First-principles data

According to r2SCAN+rVV10, a film of WB (001) [I41/amd] on RuSi (100) [P213] (remark: this method failed a lab check: work of separation) has an ideal work of separation of 4.15 J/m2. At the r2SCAN+rVV10 level, a film of Hf3Ge (100) [P42/n] on HfMo2 (100) [Fd-3m] shows an ideal work of separation of 4.63 J/m2, a shortest interatomic distance across the interface of 2.56 Å and a work function of the film minus that of the substrate of 0.33 eV. According to r2SCAN+rVV10, a film of CaZn2P2 (0001) [P-3m1] on In6S7 (101) [P21/m] has an ideal work of separation of 0.51 J/m2, a shortest interatomic distance across the interface of 2.40 Å and an interface dipole potential of -0.01 eV. At the r2SCAN+rVV10 level, a film of Sn (100) [I41/amd] on AgGaSe2 (101) [I-42d] (remark: this method failed a lab check: work of separation) shows an ideal work of separation of 0.66 J/m2. According to r2SCAN+rVV10, the Ti (0001)/MgO (001) interface (remark: this method failed a lab check: a work of adhesion's change between two substrates) has an ideal work of separation of 1.31 J/m2, a work of adhesion (limited to the metal's work of cohesion) of 1.31 J/m2 and a contact angle θ of 117 degrees. At the r2SCAN+rVV10 level, Pn-3m SiC2N4(110) on F-43m AlP(110) shows an ideal work of separation of 0.77 J/m2, a shortest interatomic distance across the interface of 1.94 Å and an interface dipole potential of -0.47 eV. According to r2SCAN+rVV10, a film of K2PtS2 (011) [Immm] on PbS (100) [Fm-3m] has an ideal work of separation of 0.41 J/m2, a shortest interatomic distance across the interface of 3.10 Å and an interface dipole potential of -1.09 eV. According to r2SCAN+rVV10, Cu(001) on NbO(110) (niobium monoxide structure) has an ideal work of separation of 2.66 J/m2, a work of adhesion (limited to the metal's work of cohesion) of 2.66 J/m2, a contact angle θ of 71 degrees and an interfacial distance of 1.91 Å.